Computed values

Formula; System; Method; Remark; Core-level Hf 4f binding-energy shift (relative to the same atom without the defect) [eV]
m-phase HfO2(001) on an amorphous SiO2 layer; "Hf atom (bonded to 6 O at 2.00 to 2.14 Å; 2.3 Å from the defect's centre; 4.2 Å into the monoclinic HfO2 from the interface) at an O vacancy (charge +2; 2.5 Å into the monoclinic HfO2 from the interface) in a stack"; r²SCAN ΔSCF on HSE06 geometries; "atoms' shifts narrowly missed their lab check; one small model of the interface; the frozen core made Hf's shifts 21% too large in test molecules"; 0.30
amorphous HfO2 on amorphous InGaZn4O7; "Hf atom (bonded to 6 O at 1.98 to 2.15 Å; 2.5 Å from the defect's centre; 1.2 Å into the amorphous HfO2 from the interface) at an O vacancy with added H (charge +3; 1.0 Å into the amorphous HfO2 from the interface) in a stack"; HSE06 ΔSCF; "atoms' shifts narrowly missed their lab check; one small model of the interface; includes a wider rearrangement of the stack; atoms move off their sites; the passivant doesn't stay bonded at the defect; the frozen core made Hf's shifts 21% too large in test molecules"; 0.35